r²SCAN gives TmWO₄Br (P-1, triclinic) a highest longitudinal-optic (LO) polar mode frequency of 1005 cm^-1.